First-principles data

methyl-terminated amorphous SiO₂ with residual OH (2.8 Si-CH₃ and 1.4 OH per nm²), a model of SiOCH, reaction BuCCH → C6H9* + H* (by C-H scission, opening one of the surface's Si-O bonds; BuCCH = 1-hexyne), A = 1.45 nm² per cell by optB88-vdW//r²SCAN+rVV10 (remark: r2SCAN+rVV10 missed its lab check on barriers; one patch of a glass that a learned potential made; the slab may have a lower form) → barrier height measured from the adsorbed state 2.57 eV, apparent barrier (transition state vs. separated reactants) 1.59 eV
hydroxylated monoclinic ZrO2(-111), with 4.5 bridging OH per nm², reaction Hf(NO3)4 → Hf(NO3)3* + NO3*, 1.33 nm² cell by ωB97M-V//r²SCAN+rVV10 (remark: r2SCAN+rVV10 missed its lab check on barriers; a higher saddle may lie on the way; includes a rearrangement of the surface; the adsorbed molecule has a nearly broken bond) → barrier height measured from the adsorbed state 0.87 eV
amorphous HfO₂ with 6.7 OH per 100 Å² of surface, reaction OH* + BuNH2 → C4H10N* + H2O (BuNH2 = butylamine), A = 1.19 nm² per cell by rev-vdW-DF2//r²SCAN+rVV10 (remark: r2SCAN+rVV10 missed its lab check on barriers; one patch of a glass that a learned potential made) → barrier height measured from the adsorbed state 1.19 eV, apparent barrier (transition state vs. separated reactants) -0.12 eV
clean silicon (001) surface with a 2×1 reconstruction, reaction SnH4(g) → SnH3* + H* (dissociative adsorption) at neighbouring atoms of two dimers in one row (bare Si and bare Si), A = 2.36 nm² per surface cell by RPBE//r²SCAN+rVV10 (remark: r2SCAN+rVV10 missed its lab check on barriers; a barrierless path may exist; a state with two lone dangling bonds may have a lower, spin-polarized form) → ΔE‡ (from the adsorbed state) 0.06 eV, apparent activation energy (TS relative to the separated reactants) -0.06 eV, reverse barrier 1.57 eV
Ir(111), with a quarter layer of O in fcc hollows (2×2), etch step HCl(g) → Cl (on 1 Ir) + H (on 1 O) (HCl splitting its H-Cl bond, starting over Ir and O), surface area of 1.02 nm² per cell by r²SCAN+rVV10 (remark: not checked against measurements; no saddle was found) → transition-state energy relative to the initial state of the path 0.00 eV
amorphous Si3N4 with 4.3 NH2 and 4.3 NH per nm², reaction N-H* + SiH3(NSi2H6) → N-SiH3* + disilazane, 1.16 nm² cell by rev-vdW-DF2//r²SCAN+rVV10 (remark: r2SCAN+rVV10 missed its lab check on barriers; its edge-sharing tetrahedra may be unusually reactive; one patch of a glass that a learned potential made; the slab has a lower form) → barrier height measured from the adsorbed state 0.99 eV, apparent barrier (transition state vs. separated reactants) 0.35 eV
fluorinated wurtzite ZnO(10-10), with 11.9 F per nm², ligand transfer F* + SiCl(CH3)3 → Cl* + SiF(CH3)3, which hands Cl to a top Zn atom (originally bonded to 4 F and 1 O), 1.34 nm² cell by r²SCAN+rVV10 (remark: this method missed its lab check on barriers; the surface is metastable, as it has a lower form) → barrier height measured from the adsorbed state 0.65 eV, energy of the transition state relative to the isolated reactants -0.06 eV, ETS − E_products(ads) 1.13 eV, overall barrier including desorption (largest rise from any state to a later one) 0.65 eV
Cu (111), bare, reaction C11H19O2* + H2 → Hthd + H* at a full inhibitor layer of 2,2,6,6-tetramethyl-3,5-heptanedione (enol) (bound by Hthd → C11H19O2* + ½ H2; 1.3 per nm²), A = 1.48 nm² per cell by optB88-vdW//r²SCAN+rVV10 (remark: r2SCAN+rVV10 missed its lab check on layers' densities and losses) → barrier height measured from the adsorbed state 0.38 eV, apparent barrier (transition state vs. separated reactants) 0.40 eV, reaction energy to the adsorbed products, relative to the separated reactants -0.76 eV, reaction energy to the fully separated products, referenced to the separated reactants 0.53 eV, gaseous product desorption energy 1.28 eV
otherwise clean GaAs(110), reaction H* + H* → H2(g) (recombinative desorption) at two top atoms that surface each other across a trough (Ga-H and As-H), 1.35 nm² cell by r²SCAN+rVV10 (remark: this method missed its lab check on barriers) → activation energy barrier (Ea) 0.66 eV, barrier for the back reaction of the adsorbed products 0.95 eV
otherwise clean Si(001)-2×1 with one C atom replacing the atom at the nearest equivalent top site not bonded to the site, reaction H* + H* → H2(g) (recombinative desorption) at the two atoms of one dimer (Si-H and Si-H), A = 2.36 nm² per surface cell by RPBE//r²SCAN+rVV10 (remark: r2SCAN+rVV10 missed its lab check on barriers) → activation energy barrier (Ea) 2.32 eV, barrier for the back reaction of the adsorbed products 0.58 eV
amorphous Al2O3 with 7.2 OH per nm², reaction C6H5S* + H* → PhSH at a full inhibitor layer of benzenethiol (bound by PhSH + OH* → C6H5S* + H2O; 2.7 per nm²), 1.11 nm² cell by optB88-vdW//r²SCAN+rVV10 (remark: r2SCAN+rVV10 missed its lab check on layers' densities and losses; one patch of a glass that a learned potential made; the reference surface relaxed to a lower form; the slab has a lower form) → kinetic barrier 0.25 eV, ΔE_rxn to the adsorbed products -0.24 eV
clean TiN(100), reaction [C2H5O]* + Ru(EtCp)2 → EtCp* + [C2H5O]Ru(EtCp) (Ru(EtCp)2 = bis(ethylcyclopentadienyl)ruthenium) at a full inhibitor layer of ethanol (bound by EtOH → C2H5O* + ½ H2; 6.7 per nm²), less one molecule per cell,, A = 1.78 nm² per cell by optB88-vdW//r²SCAN+rVV10 (remark: not checked against measurements; a lower path may exist; from a constrained structure, not a true saddle; its electronic state is in doubt) → barrier height measured from the adsorbed state 6.13 eV
bare Mo(110), reaction MoOCl4 → MoCl4* + O* at a full inhibitor layer of aniline (bound by aniline → C6H6N* + ½ H2; 2.6 per nm²), 1.54 nm² cell by r²SCAN+rVV10 (remark: not checked against measurements; from a constrained structure, not a true saddle; the adsorbed precursor is ionized, so this holds only at about one per cell) → barrier height measured from the adsorbed state 1.39 eV
H-terminated Ge(110), reaction SnCl2(g) + H* → SnHCl2* (insertion in a surface bond) at a surface Ge atom, A = 1.36 nm² per surface cell by HSE06-D3(BJ)//r²SCAN+rVV10 with a CCSD(T) cluster correction (remark: not checked against measurements) → ΔE‡ (from the adsorbed state) 1.59 eV, apparent activation energy (TS relative to the separated reactants) 0.91 eV, reverse barrier 1.61 eV
amorphous WO3 with 4.1 OH per nm² (a model of tungsten's native oxide), reaction O-H* + HfI4 → O-HfI3* + HI, 1.46 nm² cell by optB88-vdW//r²SCAN+rVV10 (remark: r2SCAN+rVV10 missed its lab check on barriers; one patch of a glass that a learned potential made) → barrier height measured from the adsorbed state 0.61 eV, apparent barrier (transition state vs. separated reactants) -0.74 eV
amorphous TiO₂ with 4.1 OH per 100 Å² of surface, reaction O-H* + RuCpEt(CO)2 → O-Ru(C5H5)(CO)2* + C2H6 (RuCpEt(CO)2 = dicarbonyl(cyclopentadienyl)(ethyl)ruthenium), A = 1.46 nm² per cell by r²SCAN+rVV10 (remark: this method missed its lab check on barriers; one patch of a glass that a learned potential made) → barrier height measured from the adsorbed state 1.13 eV, apparent barrier (transition state vs. separated reactants) 0.16 eV
(010)-oriented β-Ga₂O₃ with a hydroxylated surface, 5.8 terminal and 5.8 bridge-bonded OH per nm², reaction O-H* + GaEt3 → O-GaEt2* + C2H6 (first ligand exchange), A = 1.37 nm² per surface cell by HSE06-D3(BJ)//r²SCAN+rVV10 (remark: r2SCAN+rVV10 missed its lab check on barriers; a lower path may exist) → ΔE‡ (from the adsorbed state) 0.78 eV, apparent activation energy (TS relative to the separated reactants) -0.48 eV, barrier for the back reaction of the adsorbed products 1.52 eV, overall energy barrier including desorption (largest rise from any state to a later one) 0.78 eV
clean Si(001)-(2×1) surface with one Sn substituted just below the reaction site, reaction Si2H6(g) → Si2H5* + H* (dissociative adsorption) at the two atoms of one dimer (bare Si and bare Si), A = 2.36 nm² per surface cell by r²SCAN+rVV10 (remark: this method missed its lab check on barriers) → ΔE‡ (from the adsorbed state) 0.19 eV, apparent activation energy (TS relative to the separated reactants) -0.42 eV, reverse barrier 2.02 eV, max(Ej − Ei) over all states i and later states j of the reaction path 0.19 eV
Ti(0001) at a terrace loading of 3.4 F/nm², etch step *TiF3 + *F → TiF4(g) (the Ti is an adatom, and takes F from the terrace), surface area of 1.19 nm² per cell by rev-vdW-DF2//r²SCAN+rVV10 (remark: not checked against measurements; a higher saddle may lie on the way; its electronic state is in doubt; r2SCAN+rVV10's magnetism here may be an artefact) → forward activation energy 0.51 eV, ETS − E_products(ads) 0.21 eV, overall barrier including desorption (largest rise from any state to a later one) 4.24 eV
GaN(0001), with OH on three in four of the top Ga atoms and H2O on the rest, reaction O-H* + SiMe3(NMe2) → O-SiMe3* + HNMe2 (SiMe3(NMe2) = (dimethylamino)trimethylsilane), 1.05 nm² cell by HSE06-D3(BJ)//r²SCAN+rVV10 (remark: r2SCAN+rVV10 missed its lab check on barriers; the polar slab has an unscreened field; the saddle may be that of another motion; the slab has a lower form) → barrier height measured from the adsorbed state 1.36 eV, apparent barrier (transition state vs. separated reactants) 0.69 eV
Cu2O(100) with 5.6 bridging OH per nm² (a model of copper's native oxide), carrying the product of O-H* + Ru(PhEt)(Et-chd) → O-Ru(PhEt)(Et-chd·H)*, reaction Ru(PhEt)(Et-chd·H)* + H2 → Ru(Et-chd·H)(H2)* + PhEt, 1.43 nm² cell by r²SCAN+rVV10 (remark: not checked against measurements; a lower path may exist; from a constrained structure, not a true saddle) → barrier height measured from the adsorbed state 0.86 eV, apparent barrier (transition state vs. separated reactants) 0.76 eV
Si(001)-(2×1), bare except at the reaction site, reaction SiH2* → SiH* + H* (decomposition of an adsorbed fragment; the group's H moves to a surface Si atom that is bonded to its site) bridging neighbouring atoms of two dimers in one row (Si and Ge), A = 2.36 nm² per surface cell by RPBE//r²SCAN+rVV10 (remark: r2SCAN+rVV10 missed its lab check on barriers; a state with two lone dangling bonds may have a lower, spin-polarized form) → activation energy barrier (Ea) 0.74 eV, reverse barrier 0.76 eV
a-HfAl₂O₅, reaction Al-O + H2O → Al-OH + H-O of one molecule with one Al-O bond, attack at Al with 4 O nearest neighbors, breaking a typical 1.75 Å bond to O, which has 1 Al and 2 Hf neighbors and bond angles of 96° and 126° with that bond by rev-vdW-DF2 on r²SCAN+rVV10 geometries (remark: barely checked against measurements; a learned potential made the glass; other bonds change too; probably about 0.2 eV too low, to judge by coupled cluster on molecules; the search is unsure in glasses with a metal; the attacked bond doesn't fully break) → barrier to reaction from the molecule's energetically most favourable state beside the bond 0.85 eV
amorphous MoO₃ with 4.1 × 10¹⁴ OH/cm² (model of Mo native oxide), reaction MoCp2H2 → MoH(C5H5)2* + H* (MoCp2H2 = bis(cyclopentadienyl)dihydridomolybdenum), A = 1.46 nm² per cell by optB88-vdW//r²SCAN+rVV10 (remark: r2SCAN+rVV10 missed its lab check on barriers; one patch of a glass that a learned potential made; the path was followed in a higher electronic state) → barrier height measured from the adsorbed state 1.05 eV, apparent barrier (transition state vs. separated reactants) -1.00 eV